DFT results

At the HISS level, In at a substitutional site next to Au at a substitutional site (In_Si–Au_Si) in diamond cubic elemental silicon (Fd-3m, No. 227) (spin magnetic moments of 2 and 1 μB in charge states 0 and -1, respectively) (remark: the spin is unsure) shows a total mass-weighted distortion ΔQ (0/-1) of 2.40 amu^½ Å and a peak atomic displacement for the 0/-1 charge-state pair of 0.13 angstrom.

According to r2SCAN meta-GGA, a Tc-for-Ga substitution in IGZO (P2/m) (cation-ordered structure, lowest-energy configuration for each charge state) (remark: not checked against measurements) has a defect relaxation volume in charge state +1 at E_F = E_VBM of 7.7 Å3 and a relaxation volume in charge state +1 with the Fermi level at the conduction band minimum of 10.9 Å3.

According to PBEsol ΔSCF on r2SCAN+rVV10 geometries, an O atom (in N2O; bonded to N, and to Si of the surface) of reacted N2O (turned into CH3N2O (with CH3 from the slab, on Si)) on TMS-functionalized α-cristobalite SiO2(101) with 2.4 O-TMS and 2.4 OH per nm² (surface concentration Γ = 0.61 nm⁻²) (remark: not checked against measurements; one of several forms of this termination; other products may be lower) has an O 1s XPS chemical shift referenced to the O atom bonded to N in the free N2O molecule of -4.32 eV.

According to rev-vdW-DF2, the reaction Ru(dmbd)(CO)3* → Ru(CO)3* + dmbd* on Ru(0001) precovered with 7.5 H per nm² (1.59 nm² cell, dmbd: 2,3-dimethylbutadiene) (remark: this method missed its lab check on clean surfaces' barriers; the clean surface's value is doubtful; DFT didn't follow the whole path) has a change in transition-state energy from the clean surface, with both energies relative to the gas of 0.35 eV.

According to DFT (PBEsol), the Σ89 (13 3 0)[001] symmetric tilt grain boundary in bcc Mo (remark: not checked against measurements) has a work of separation of 5.00 J/m^2.

According to r2SCAN meta-GGA, a freestanding (111) thin film (t = 2.2 nm) of Rh (elemental rhodium) (Fm-3m, No. 225) (10-atomic-layer-thick film) (remark: magnetic here, unlike the bulk, perhaps spuriously) has a geometry-optimised interlayer separation (layers 1 and 2 from the top) of 2.155 angstrom, a geometry-optimised interlayer separation (layers 2 and 3 from the top) of 2.180 angstrom and a geometry-optimised interlayer separation (layers 3 and 4 from the top) of 2.205 angstrom.